DFT results

crystal, space group, system, functional, remark, result
monoclinic HfO2, P21/c, "(001) surface, 10.6 Å film", DFT (PBE), -, ionization potential (IP) 7.1 eV
ZnGa₂O₄ spinel, -, "neutral V_{Ga} defect, 28-atom supercell", r2SCAN meta-GGA, -, net magnetic moment of the simulation cell (spin only) 3 Bohr magnetons; highest spin moment of any atom 0.412 Bohr magnetons
Cd1 O6 Sn5, Pmm2, -, DFT-LDA, doubtful: it includes the strain energy of another functional's geometry, heat of formation -1.5 eV atom⁻¹
Bi2 Ge1 S2 Te2, -, 2D sheet, revTPSS, doubtful, ionization potential (IP) 5.2 eV